Simulation summary

Q: What does r²SCAN+rVV10 give for Ba2InBi2 [P4/mbm]?
A: The small-sphere absorption in water over the 400–700 nm range is 13 μm²/μm³ and the small-sphere absorption in water over the 700–1350 nm range is 8.0 μm²/μm³.

Q: What does DFT-r2SCAN give for AuZn2Ga [P21/m]?
A: The small-sphere absorption in water over the 400–700 nm range is 9.9 μm²/μm³ and the small-sphere absorption in water over the 700–1350 nm range is 3.1 μm²/μm³.

Task: estimate the DFT-r2SCAN result for Mg3Ni2Zn [Fd-3m].
Answer: small-sphere absorption in water over the 400–700 nm range 16 μm²/μm³ and small-sphere absorption in water over the 700–1350 nm range 4.6 μm²/μm³

Task: estimate the DFT-r2SCAN result for CaLaPd4Sn2 [P-6m2].
Answer: small-sphere absorption in water over the 400–700 nm range 26 μm²/μm³ and small-sphere absorption in water over the 700–1350 nm range 8.2 μm²/μm³

Q: What does DFT-r2SCAN give for Sc2Fe3Pt [P63/mmc]?
A: The small-sphere absorption in water over the 400–700 nm range is 16 μm²/μm³ and the small-sphere absorption in water over the 700–1350 nm range is 4.3 μm²/μm³.

Q: What does DFT-r2SCAN give for Mo5Ge3 [I4/mcm]?
A: The small-sphere absorption in water over the 400–700 nm range is 10 μm²/μm³ and the small-sphere absorption in water over the 700–1350 nm range is 4.1 μm²/μm³.

Q: What does DFT-r2SCAN give for V3W3Ge2 [R32]?
A: The small-sphere absorption in water over the 400–700 nm range is 8.9 μm²/μm³ and the small-sphere absorption in water over the 700–1350 nm range is 3.1 μm²/μm³.

Task: estimate the DFT-r2SCAN result for ScZrAl4 [F-43m].
Answer: small-sphere absorption in water over the 400–700 nm range 12 μm²/μm³ and small-sphere absorption in water over the 700–1350 nm range 3.0 μm²/μm³

Task: estimate the DFT-r2SCAN result for Bi2Ir2O7 pyrochlore.
Answer: small-sphere absorption in water over the 400–700 nm range 6.0 μm²/μm³ and small-sphere absorption in water over the 700–1350 nm range 18 μm²/μm³

Q: What does DFT-r2SCAN give for HfZrC [C2/m]?
A: The small-sphere absorption in water over the 400–700 nm range is 20 μm²/μm³ and the small-sphere absorption in water over the 700–1350 nm range is 6.6 μm²/μm³.

Task: estimate the DFT-r2SCAN result for Mg3Rh4Sn [R-3m].
Answer: small-sphere absorption in water over the 400–700 nm range 21 μm²/μm³ and small-sphere absorption in water over the 700–1350 nm range 6.6 μm²/μm³

Q: What does DFT-r2SCAN give for YCoAl5 [P4/mmm]?
A: The small-sphere absorption in water over the 400–700 nm range is 12 μm²/μm³ and the small-sphere absorption in water over the 700–1350 nm range is 6.2 μm²/μm³.